Simulation summary

* Bi1 C1 Y3 (#127), (100) slab, film thickness 6.9 Å: DFT (r2SCAN) surface energy per unit area 0.99 J/m2